Crystal  Space group  Case  Method  Lowest zone-center optical phonon frequency (negative if imaginary) [cm^-1]
Sc₆O  #162  pressure: 1 GPa  HSE  147.0
alpha-titanium  -  -1% [112̄0] uniaxial strain  GFN1-xTB (tight binding)  150.9